Calculated properties

According to PET-OMat-S (machine-learned potential), C2InSSc4 in P-6m2 has a ΔH_f of -0.97 eV/atom.

According to vdW-DF3-opt2, In2NTi6 in P4/mmm has a ΔH_f of -0.61 eV/atom.